Task: estimate the r2SCAN+rVV10 result for the (001) face of BiScSe₃ in Pnma, orthorhombic.
Answer: surface energy 0.25 J/m²

Q: What does r2SCAN give for the (001) face of Zr₁₂Tl₃Sn in Pmmm, orthorhombic?
A: The surface energy is 1.62 J/m².

Q: What does r2SCAN give for the (001) surface of Y2Ag3 in I4/mmm?
A: The surface energy is 1.15 J/m².

Task: estimate the r2SCAN result for the (113) face of ordered Ta₀.₅Nb₀.₅CuAl in Amm2, orthorhombic.
Answer: surface energy 2.47 J/m²

Q: What does r2SCAN give for the (101̄1) face of ErFe₄B in P6/mmm, hexagonal?
A: The surface energy is 2.32 J/m².

Task: estimate the r2SCAN result for the (102) face of UNiAs₂ in P4/nmm, tetragonal.
Answer: surface energy 1.13 J/m²

Q: What does r2SCAN+U give for the (110) face of CaNdCoO₄ in I4mm, tetragonal (treated as non-magnetic)?
A: The surface energy is 1.39 J/m².

Q: What does r2SCAN give for the (100) face of ordered Hf₂In₂.₅Al₀.₅ in P4/m, tetragonal?
A: The surface energy is 1.45 J/m².

Task: estimate the r2SCAN+rVV10 result for the (10-10) surface of Ca3BiN in P63/mmc.
Answer: surface energy 0.97 J/m²

Q: What does r2SCAN give for the (011̄2) face of Sr₂Rh₃Zn in R3̄m, rhombohedral?
A: The surface energy is 1.09 J/m².

Q: What does r2SCAN give for the (001) face of AgAl₃Sb₂Te₂ in P4̄m2, tetragonal?
A: The surface energy is 0.26 J/m².

Q: What does r2SCAN give for the (211) face of ordered Ga₀.₅Al₀.₅Sb in P4̄m2, tetragonal?
A: The surface energy is 0.69 J/m².